Simulation summary

Crystal & Space group & Case & Functional & Result \\
\hline
SnGeSi2O8 & P1 & +1.5% uniaxial strain along [001], other dimensions held & DFT (r2SCAN) & mean distance to the nearest neighbour 1.674 Å; shortest distance from O to its first shell of neighbours 1.611 Å; longest distance from O to its first shell of neighbours 1.955 Å \\
Al3GaN4 & P-43m & [001]–[110] shear strain: +3.6% & DFT (PBEsol) & mean distance to the nearest neighbour 1.891 Å; shortest distance from N to its first shell of neighbours 1.881 Å; longest distance from N to its first shell of neighbours 1.962 Å \\
CuAu-ordered AlGaN2 & - & biaxially strained by -1.5% in the (110) plane, cell otherwise fixed & DFT (PBE) & mean distance to the nearest neighbour 1.903 Å; shortest distance from Ga to its first shell of neighbours 1.949 Å; longest distance from Ga to its first shell of neighbours 1.949 Å \\
MoO6PbSr2 & Fm-3m & same cell size and shape as Sr2CaMoO6 & DFT (PBEsol) & mean distance to the nearest neighbour 2.120 Å; mean distance from the Pb site to its 6 nearest neighbours 2.224 Å \\